amorphous In2O3, O atom (bonded to 4 In; 2.74 Å from the defect) at an O vacancy with one H 3.8 Å away (charge -1; as H on metal; the missing O was bonded to 3 In; the metals nearest to the vacant site are In at 1.8 Å, In at 1.9 Å, In at 2.2 Å, In at 3.5 Å and In at 3.5 Å) by LAK on r2SCAN geometries (remark: such values missed their lab check; a learned potential made the glass; it may ionize in a larger cell; metals trap two of the electrons, and in HSE06 such forms are almost never as stable as charge +1) -> quadrupole coupling C_Q of ¹⁷O -2.50 MHz
m-hafnium oxide, silicon–silicon complex (Si_Hf–Si_Hf), charge +1, C1 symmetry, local vibrational mode: the 2nd highest of 2, mainly a stretch of O-Si by r²SCAN (remark: its lab check passed, but had no case like this) -> harmonic wavenumber 873 cm-1, harmonic wavenumber (96-site cell, one k-point) 871 cm-1, harmonic wavenumber (³⁰Si in place of ²⁸Si at both of the defect's Si) 864 cm-1, harmonic wavenumber (¹⁸O in place of ¹⁶O at an O 1.66 Å from the defect's Si) 850 cm-1
α-alumina, cobalt at the aluminum position (Co_Al), charge -2, spin 1, about C3 symmetry, nucleus: O with 3 Al at 1.77 to 1.87 Å and 1 Co at 2.04 Å, 2.04 Å from the atom with the most spin, mean of 3 alike by r2SCAN on HSE06 geometries (remark: in a test radical the isotropic part was over 25% off the all-electron value) -> isotropic ¹⁷O hyperfine coupling a -13.9 MHz, axial ¹⁷O hyperfine coupling b (A∥ = a + 2b) -2.66 MHz
NH3 adsorbed on Al-terminated Ni2Al3(10-11) by RPBE//rev-vdW-DF2 (remark: the same calculation in rev-vdW-DF2 missed its lab check on binding energies) -> harmonic free energy of adsorption at 10 Pa (200 °C) 0.35 eV, harmonic free energy of adsorption at 10 Pa (300 °C) 0.56 eV, harmonic free energy of adsorption at 10 Pa (400 °C) 0.78 eV
amorphous InGaZnO4, H atom (neighbours Zn at 1.66 Å (which has 3 O), Zn at 1.81 Å (3 O); nearest O at 2.27 and 2.46 Å) at an O vacancy with one H 2.5 Å away (charge 0; as H on metal; the missing O was bonded to 2 In and 2 Zn; the metals nearest to the vacant site are In at 2.3 Å, Zn at 2.4 Å, Zn at 2.4 Å, In at 2.8 Å and Zn at 2.9 Å) by r²SCAN (remark: a learned potential made the glass; it may ionize in a larger cell; this form is never the stable one in HSE06) -> net s spin on the atom (in its PAW sphere) 0.006 electrons
O vacancy with added NH near the interface of orthorhombic Hf0.5Zr0.5O2(100) on amorphous Al2O3, within non-crystalline Al2O3, 0.7 Å from interface no. 1 by r²SCAN (remark: one site in one model; not checked against measurements) -> binding energy (positive if bound) relative to a free NH radical (charge +1 before and after) 3.73 eV, binding energy (positive if bound) relative to a free NH radical (charge 0 before and after) 6.43 eV, binding energy (positive if bound) relative to a free NH radical (Fermi level at the CBM of orthorhombic Hf0.5Zr0.5O2) 6.43 eV
amorphous In-Ga-Zn oxide (In:Ga:Zn = 1:1:4), Zn atom (bonded to 3 O; to 4 O without the defect; 1.90 Å from the defect) at an O vacancy (charge 0; the missing O was bonded to 4 Zn; nearest metals Zn at 1.6 Å, Zn at 1.9 Å, Zn at 1.9 Å, Zn at 3.0 Å and In at 3.6 Å) by r²SCAN (remark: such values missed their lab check; a learned potential made the glass) -> quadrupole coupling C_Q of ⁶⁷Zn -8.2 MHz, field-gradient asymmetry η 0.66
F diffusion along the Σ3 (110) twist grain boundary in bcc W by RPBE (remark: the same calculation in r2SCAN missed its lab check) -> segregation energy from its most stable site in bulk W (negative if bound) -0.98 eV
4H-silicon carbide, hydrogen–germanium complex (H_i–Ge_Si), k-type Si site, M = 0 μB (q = +1), M = 1 μB (q = 0), metastable structure at q = +1 by DD-r2SCAN (remark: one charge is never the lowest (negative U)) -> mass-weighted displacement ΔQ between the charge states (+1/0) 1.72 amu^½ Å, largest displacement of an atom between the charge states (+1/0) 1.23 Å
2H-aluminum nitride, vacancy–sulfur complex (Vac_Al–S_N), most stable configuration of each charge state by DD-r2SCAN (remark: not checked against measurements) -> transition level above valence band (0/-1) 2.64 eV, pressure coefficient of the transition level's height above the valence band (0/-1) 2 meV/GPa, pressure coefficient of the transition level's depth below the conduction band (0/-1) 42 meV/GPa
Si–N bond cleavage in SiF3-NHCH3 (a cluster model of SiCN) by H3PO4 in aqueous solution, microsolvated by 3 extra waters, 1 mol/L etchant, associative route by ωB97M-V/SMD//B3LYP-D4 (remark: this method missed its lab check) -> Gibbs energy of the reactant complex relative to the separated reactants (25 °C) 32.5 kJ/mol, Gibbs energy of the first intermediate relative to the separated reactants (adduct, 25 °C) 14.3 kJ/mol, Gibbs energy of the second transition state relative to the separated reactants (2 H transfers, 25 °C) 18.5 kJ/mol, Gibbs energy of the second intermediate relative to the separated reactants (adduct, 25 °C) -46.7 kJ/mol, Gibbs energy of the third transition state relative to the separated reactants (Si-O forms, 25 °C) -34.3 kJ/mol, Gibbs energy of the third intermediate relative to the separated reactants (adduct, 25 °C) -65.3 kJ/mol
α-cristobalite SiO2(101) with a single-silanol surface concentration of 4.9 × 10¹⁴ cm⁻², reaction Sn-O-H* + LaCp3 → Sn-O-La(C5H5)2* + CpH (next cycle's ligand exchange; following O-H* + SnCl4 → O-SnCl3* + HCl and then O-SnCl3* + H2O → O-SnCl2(OH)* + HCl and then O-SnCl2(OH)* + H2O → O-SnCl(OH)2* + HCl and then O-SnCl(OH)2* + H2O → O-Sn(OH)3* + HCl; the grafted Sn is bonded to one O and one OH of the surface), 1.63 nm² supercell by HSE06-D3(BJ)//r2SCAN+rVV10 (remark: the starting surface has a lower form) -> lowest unoccupied level of the slab (after the step, with any gaseous product gone, relative to vacuum) -2.39 eV
the aqueous equilibrium [Ge(OH)4] + C6H6O ⇌ [Ge(C6H5O)(OH)3(H2O)], ligand, in any protonation state: phenolate by ωB97M-V/SMD//B3LYP-D4 with 12 explicit outer waters (remark: not checked against measurements, and ωB97M-V/SMD's mean absolute error on binding constants is 2.5 log units) -> log10 of the equilibrium constant at 25 °C -2.4, standard Gibbs energy of reaction at 25 °C 14.0 kJ/mol
Ta–O bond cleavage in TaO(OH)2-OTaO(OH)2 (a cluster model of Ta2O5) by H3PO4 in aqueous solution, no further explicit waters, etchant at 1 mol/L, an alternative to the lowest path found, a path on which the metal first binds the new group by LC-ωPBE-D3(BJ)/SMD//B3LYP-D4 (remark: this method missed its lab check; the metal has fewer neighbors than in many solids, so may react far more easily than its film; the metal may hold too few waters; ωB97M-V's barriers on metals are below measured ones; forms with a further bridge, which can be much lower, were left out) -> Gibbs energy barrier at 25 °C (largest rise from the reactants or any minimum reached first) 80.4 kJ/mol
amorphous oxide of Ga and Zn in the atomic ratio 1:1, Ga atom (bonded to 4 O; 3.58 Å from the defect) at an O vacancy (charge 0; the missing O was bonded to 2 Ga and 1 Zn; nearest metals Ga at 1.5 Å, Ga at 1.6 Å, Zn at 2.3 Å, Zn at 3.3 Å and Ga at 3.6 Å) by r²SCAN (remark: such values missed their lab check; a learned potential made the glass) -> quadrupole coupling C_Q of ⁷¹Ga 11.1 MHz, field-gradient asymmetry η 0.89
amorphous oxide of In and Zn in the atomic ratio 1:1, O atom (bonded to 1 In and 3 Zn; to 2 In and 2 Zn without the defect; 1.99 Å from the defect) at an O vacancy holding one H (charge -1; as H on metal; the missing O was bonded to 1 In and 2 Zn; nearest metals Zn at 1.7 Å, Zn at 1.9 Å, In at 2.1 Å, Zn at 3.3 Å and Zn at 3.5 Å) by HSE06 on r2SCAN geometries (remark: such values missed their lab check; a learned potential made the glass; it may ionize in a larger cell; metals trap two of the electrons, and in HSE06 such forms are almost never as stable as charge +1) -> quadrupole coupling C_Q of ¹⁷O 4.00 MHz
the reactant complex of the gas-phase protolysis MoI4 + (CH3)2NNH2 → Mo(CH3N(CH3)NH)I3 + HI, triplet by ωB97X-D3(BJ) -> Mo-I distance (bond that the reaction breaks) 2.69 Å, Mo-I Mayer bond order (bond that the reaction breaks) 0.97, H-N distance (bond that the reaction breaks) 1.02 Å, H-N Mayer bond order (bond that the reaction breaks) 0.91, Mo-N distance (bond that the reaction forms) 2.14 Å, Mo-N Mayer bond order (bond that the reaction forms) 0.89
amorphous oxide of In and Zn in the atomic ratio 1:2, In atom (bonded to 6 O; 3.74 Å from the defect) at an O vacancy holding one H (charge -1; as H on metal; the missing O was bonded to 2 In and 2 Zn; nearest metals Zn at 1.9 Å, In at 2.1 Å, In at 2.3 Å, Zn at 2.7 Å and Zn at 3.2 Å) by HSE06 on r2SCAN geometries (remark: such values missed their lab check, which had only other elements; a learned potential made the glass; it may ionize in a larger cell; metals trap two of the electrons, and in HSE06 such forms are almost never as stable as charge +1) -> quadrupole coupling C_Q of ¹¹⁵In 239 MHz
HfSi2 (Cmcm), free-standing 0.47 nm thick (110) film, 8 atomic layers, both faces Si-terminated and cut 0.38 Å above the next Si layer by RPBE on rescaled r2SCAN geometries (remark: this method missed its lab check on elements' work functions) -> work function 4.77 eV
the gas-phase silylation MoO2I2 + SiHCl3 → MoO2(SiCl3)I + HI by transition-state theory with Eckart tunneling on CCSD(T)//ωB97X-D3(BJ) (remark: not checked against measurements; its basis overbinds saddles with such heavy atoms, so the barrier is probably too low) -> log10 of the rate constant in cm³ molecule⁻¹ s⁻¹ (100 °C, high-pressure limit) -37.8, log10 of the rate constant in cm³ molecule⁻¹ s⁻¹ (200 °C, high-pressure limit) -32.9, log10 of the rate constant in cm³ molecule⁻¹ s⁻¹ (300 °C, high-pressure limit) -29.7, log10 of the rate constant in cm³ molecule⁻¹ s⁻¹ (400 °C, high-pressure limit) -27.4
amorphous In-Ga-Zn-O (In:Ga:Zn = 2:1:2), Zn atom (bonded to 5 O; 3.86 Å from the defect) at an O vacancy holding one H (charge -1; as H on metal; the missing O was bonded to 1 In, 1 Ga and 1 Zn; nearest metals Ga at 1.8 Å, Zn at 1.9 Å, Zn at 2.5 Å, In at 2.7 Å and Ga at 3.6 Å) by LAK on r2SCAN geometries (remark: such values missed their lab check; a learned potential made the glass; it may ionize in a larger cell; metals trap two of the electrons, and in HSE06 such forms are almost never as stable as charge +1; the sign means little, as η is near 1) -> quadrupole coupling C_Q of ⁶⁷Zn 9.1 MHz
iridium monosilicide (No. 62), bound S–vacancy pair, with the vacancy on the Si site, by r²SCAN (remark: not checked against measurements) -> log10 of the vacancies per host atom needed to trap half of the S (100 °C) -62.0, log10 of the vacancies per host atom needed to trap half of the S (400 °C) -34.7, log10 of the vacancies per host atom needed to trap half of the S (800 °C) -22.1
rutile titanium dioxide (No. 136), technetium at the titanium position (Tc_Ti), spin-polarized, total moment 3 μB at charge state 0 and 2 μB at charge state -1 by r2SCAN + one-dimensional multiphonon theory with HSE06 coupling (remark: one charge would lose its carrier to a band; depends on the cell's size; from an extrapolated curve; such values missed their lab check badly, and real capture can be far faster) -> direct multiphonon capture cross-section at 300 K (electron capture at charge 0) 4.2e-17 cm²
GaAlAs2 (P-4m2) doped with silicon to 6.8×10²⁰ cm⁻³ (6.25% of the gallium sites), ordered-alloy model without spin-orbit coupling, periodic arrangement of neutral dopant atoms, undoped bulk r2SCAN cell dimensions by LAK on r2SCAN geometries (remark: not checked against measurements) -> shift on doping of the lowest level into which the conduction band edge splits -0.228 eV, spectral weight of the lowest level into which the conduction band edge splits 38 %, shift on doping of the second-lowest level into which the conduction band edge splits -0.073 eV, spectral weight of the second-lowest level into which the conduction band edge splits 47 %, shift on doping of the third-lowest level into which the conduction band edge splits 0.083 eV, spectral weight of the third-lowest level into which the conduction band edge splits 9 %
the aqueous cleavage of the Si-Ge bond of Si(GeH3)(OH)2-GeH3 (a cluster model of SiGe) by HF, no further explicit waters, etchant at 1 mol/L, an alternative to the lowest path found, dissociative path by PBE0-D3(BJ)/SMD//B3LYP-D4 (remark: this method missed its lab check; ωB97M-V's barriers for Ge and SiGe are far above those from measured etch rates) -> Gibbs energy barrier at 25 °C (largest rise from the reactants or any minimum reached first) 162.4 kJ/mol
cubic diamond (carbon), nitrogen–aluminum complex (N_C–Al_C), charge +1, spin 1/2, about Cs symmetry, nucleus: C with 4 C at 1.49 to 1.56 Å, 1.49 Å from the atom with the most spin, mean of 2 alike by HSE06 (remark: probably depends on the cell's size) -> principal ¹³C hyperfine value (smallest in size) -2.39 MHz, principal ¹³C hyperfine value (middle in size) -8.27 MHz, principal ¹³C hyperfine value (largest in size) -8.80 MHz, core-polarization part of the isotropic ¹³C hyperfine coupling -1.23 MHz
F-doped amorphous Ga-Zn-O (one F_O, Ga:Zn = 1:2), at the oxygen site with four zinc nearest neighbours at 1.90, 1.92, 1.95 and 2.04 Å prior to defect formation by DD-PBE0 (remark: a learned potential made the glass; not checked against measurements; one site in one model) -> Fermi level, counted upwards from the conduction band minimum, at which the ion takes two electrons and parts into a neutral O vacancy and a distant ion (charge +1) -0.33 eV
(CH3)3SiH on the clean Cu(100) surface, molecular adsorption, coverage 0.99 nm⁻² by rev-vdW-DF2 -> shortest bond from adsorbate H to surface Cu 1.74 Å
a Si dangling bond (backed by three O) with added F near the interface of SiO2 on Si(001) (model 2), 2.6 Å into the amorphous SiO2 from interface 1 by HISS (remark: one site in one model; the site was built around H, so may be tight; a lower structure may be missing; not checked against measurements) -> passivation reaction energy (negative if exothermic) exchanging atoms with F2 molecules (Fermi level at mid-gap of Si) -6.48 eV, passivation reaction energy (negative if exothermic) from HF, releasing 1/2 H2 (Fermi level at mid-gap of Si) -3.44 eV
MgZnO2 (Pmc21) with Nb on 3.12% of the Mg sites (6.6×10²⁰ cm⁻³), ordered alloy, periodic array of neutral dopants, at the undoped r2SCAN lattice, no spin-orbit coupling by TASK on r2SCAN geometries (remark: not checked against measurements; one dopant per cell can't show mixed charge states) -> number of free electrons per dopant 1
ordered In0.5Ga0.5As, arsenic recoil atom, CuAu-type ordered zinc blende, 2 Ga + 2 In nearest neighbours, 144-atom supercell, 0 K, PKA ≈3° from [-1-1-1] and 2° from the nearest bond, impact parameter 0.1 Å to the In atom 2.6 Å ahead along the path, single trajectory at E_PKA = 11.9 eV by r2SCAN molecular dynamics -> potential energy over the perfect crystal's (at 676.32 fs) 7.24 eV
HfSiO4 (I41/amd), F on O's site next to N on O's site, charge +1, spin 1/2, about Cs symmetry, nucleus: O with 1 Si at 1.63 Å and 2 Hf at 2.11 to 2.29 Å, 2.76 Å from the atom with the most spin, mean of 2 alike by PBEsol on HSE06 geometries (remark: the sign means little, as η is near 1) -> quadrupole coupling eQVzz/h of ¹⁷O -2.43 MHz